Simulation summary

Calculations on ThTe2I2 (space group C2/m) (gap: HSE06, wavelength: 589, thickness: 500) with r²SCAN with spin-orbit coupling, by independent particles and with the shift to HSE06's gap (remark: rough) yield an optical absorption coefficient at 589 nm including spin-orbit coupling of 11.58 per μm.
Calculations on MgMn2(PO4)2 (space group P-1) with r²SCAN+U yield a ρ of 3.43 g/cm³ and a formation energy ΔE_cp relative to the most competing phases of 33 meV/atom.
Calculations on CaYAlO4 (space group I4mm) with DFT (r2SCAN) yield a magnetic moment per atom of 0.00 Bohr magnetons per atom.
Calculations on Sc3Te2S2 (space group C2/m) with Ziman's formula (on r²SCAN's electron-phonon coupling, with PBEsol's spin-orbit correction) yield a temperature coefficient of the phonon-limited resistivity at room temperature (r2SCAN, with any spin-orbit correction) of 0.375 % per K.